* HfNiAuAl in P-3m1: PBEsol heat of formation -0.61 eV per atom
* O5Si2Zn in Cmcm: r²SCAN calculated Eg 4.32 eV
* UCu2P2O10 in C2/m, neutral O vacancy (site 1 of 4), 30-atom cell, from the pure elements: PBEsol defect formation enthalpy ΔHf 3.42 eV
* 9R-barium ruthenate, Zn-on-Ru substitution (site 2 of 2), 1 out of 6: HSE06 near-Fermi-level density of states (DOS, window half-width ≈ 0.4 eV) 0.381 states/eV per atom